According to r²SCAN, the Cd2Sn2As3N (100) surface in C2 has a surface energy σ of 0.62 J/m2.